First-principles data

Formula & Space group & System & Theory & Remark & Result \\
\hline
cubic Mg4SSe3 & Pm-3m & - & HSE06 & - & computed E_g (direct) 2.800 eV \\
perovskite Ti3AlC & - & ε_[110] = +0.75%, uniaxial & r2SCAN & - & atomic volume 14.5 Å^3/atom \\
orthorhombic TiSi3C4 & Pmm2 & (001) biaxial strain, ε_∥ = +1%, ε_⊥ = 0 & PBEsol & - & energy difference ΔE with respect to the unstrained lattice 3.127 meV per atom; direction-averaged in-plane stress σ_ip (positive for tension) 4.481 GPa \\
orthorhombic Si3C & Pmn21 & (100) biaxial strain, ε_∥ = -1.5%, ε_⊥ = 0 & PBEsol & doubtful & total EPC strength λ 0.328; mean free path of electrons at room temperature 11.03 nm \\
cubic K2YO6Br & Fm-3m & - & vdW-DF-cx & - & atomic volume 13.2 Å^3/atom \\
tetragonal Ti3RePd2 & P4/mmm & - & PBEsol+SOC & - & average DOS within approximately ±0.2 eV of the Fermi level 0.993 states/eV per atom \\
tetragonal BeZnSi2As4 & I-4 & - & r2SCAN+SOC & doubtful & electron band mass 0.31 m0 \\
tetragonal Ge4SSe2Te & P4mm & - & PET-MAD-S 1.6 (machine-learned potential) & - & lowest ω_opt(Γ) (< 0 if imaginary) -127.8 1/cm \\
cubic LiBC4As4 & P-43m & - & B3LYP & - & computed E_g (direct) 4.048 eV; polycrystalline shear modulus in the Voigt-Reuss-Hill approximation 1.83 GPa; E_Hill 5.17 GPa; C11 12.28 GPa; C12 8.99 GPa; C44 1.96 GPa \\
tetragonal Mg2SnGeAs4 & I-4 & - & r2SCAN & doubtful & static dielectric constant 12.2 \\
rhombohedral In3Te4 & R-3m & - & r2SCAN+D3(BJ) & without LO-TO splitting & top zone-centre optical mode 159 1/cm \\
orthorhombic RbTlAu2I4 & I222 & - & HSE06 & - & heat of formation -0.74 eV per atom \\
Cs2ZrCl6 & P-3m1 & - & MS1 & doubtful & directionally averaged hole effective mass (harmonic mean) 3.541 m0 \\
monoclinic CuAuF4 & C2/m & - & vdW-DF2 & - & average DOS within approximately ±0.4 eV of the Fermi level 0.527 states/eV per atom; spin polarisation in the vicinity of the Fermi level -0.04 %; highest spin magnetic moment among all atomic sites 0.064 μB \\
trigonal MgCd3SeTe3 & P3m1 & ε_[11-20] = -1.5%, uniaxial & PET-MAD-S 1.6 (machine-learned potential) & without LO-TO splitting & top zone-centre optical mode 272 1/cm \\
cubic Ba4Au & Pm-3m & - & PBEsol & - & isotropically averaged Drude plasma energy 1.966 eV; ρ × λ (directional average) 50.17 10⁻¹⁶ Ω m²; VRH Poisson's ratio 0.274; speed of sound (longitudinal, polycrystalline) 2.438 km/s; transverse wave speed c_T in a polycrystalline solid 1.360 km/s; Debye temperature from elastic constants 120.3 K \\
rock-salt ScSe & Fm-3m & -1% biaxial strain in the (001) plane & LDA & without LO-TO splitting & top zone-centre optical mode 273 1/cm \\
trigonal NaLiBe2As2 & P-3m1 & - & HSE06 & - & computed E_g (direct) 2.550 eV \\
tetragonal Cs2CaMgSb2 & P-4m2 & - & PBEsol & - & directionally averaged hole effective mass (harmonic mean) 0.816 m0; polycrystalline shear modulus in the Voigt-Reuss-Hill approximation 10.82 GPa; E_Hill 27.36 GPa; C11 40.70 GPa; C12 9.16 GPa \\
hexagonal RbVCl3 & P63/mmc & - & r2SCAN & not the ground state & lowest ω_opt(Γ) (< 0 if imaginary) 26.21 1/cm \\
tetragonal LaCu2Zn2 & I4/mmm & biaxially strained by +2% in the (110) plane & BEEF-vdW & - & average DOS within approximately ±0.2 eV of the Fermi level 0.664 states/eV per atom; energy difference ΔE with respect to the unstrained lattice 2.545 meV per atom; direction-averaged in-plane stress σ_ip (positive for tension) 1.067 GPa \\
cubic ZrRhAs & F-43m & - & PBEsol & - & static dielectric constant 22.7 \\
TiCuAl2 & P4/mmm & - & PET-OMAD-S (machine-learned potential) & without LO-TO splitting & top zone-centre optical mode 363 1/cm \\
orthorhombic LaAg3In2 & Cmmm & - & HSE06 & - & computed bandgap energy 0.00 eV \\
hexagonal CaMoN2 & P63/mmc & - & PBEsol & - & C44 168.5 GPa; VRH Poisson's ratio 0.221; speed of sound (longitudinal, polycrystalline) 8.567 km/s; transverse wave speed c_T in a polycrystalline solid 5.125 km/s; Debye temperature from elastic constants 759.3 K \\
rhombohedral Cd5ZnSSe5 & R3 & biaxially strained by -1% in the (0001) plane & PET-OMAD-S (machine-learned potential) & - & atomic volume 26.2 Å^3/atom \\
Au2CdSiSe4 & I-42m & - & LMBJ & - & electron band mass 0.07 m0 \\
monoclinic SrCaN4 & C2 & ε_[010] = +2%, uniaxial & r2SCAN & without LO-TO splitting & top zone-centre optical mode 1598 1/cm \\
Mg4TeO7 & R3 & - & PET-OMAD-S (machine-learned potential) & - & maximum phonon frequency at Γ (simulation cell) 784.9 1/cm \\
monoclinic InMoO4F & C2/m & at 3 gigapascals & LDA & - & atomic volume 14.0 Å^3/atom \\
tetragonal Zr2TaNbGe2 & P-4m2 & - & PBEsol & - & atomic volume 18.2 Å^3/atom \\
rhombohedral B2NSb & R3m & - & r2SCAN & - & atomic volume 12.2 Å^3/atom \\